Simulation summary

NaAlTe₂ in No. 152 by r2SCAN → magnetization M 0.00 Bohr magnetons per atom
FeSn2Ge in Cmcm by r2SCAN (remark: the magnetic order is undecided) → magnetization M 0.64 Bohr magnetons per atom
FeO2 in P42/mnm, transition: Néel by HSE06 fit to orders, Monte Carlo → Néel point from a fit to magnetic orders with the HSE06 hybrid functional 308 K
o'-P₂O₅ in No. 62 by GW (G0W0 from r²SCAN) → computed VBM–CBM gap 9.41 eV [measured: P2O5 (amorphous): optical gap 8.6 eV (UV absorption edge)]
UNb₃ in No. 225 by r2SCAN → volume per atom 18.9 Å³ per atom
CoSbF₆ in No. 148 by r²SCAN+U+rVV10 → mass density 4.56 g cm⁻³, energy relative to competing phases 39 meV per atom
NbFeGe in No. 62, (2 1 0) facet by r2SCAN → work function 4.57 eV
NiPd₅ in No. 164 by r2SCAN → incompressibility 183 GPa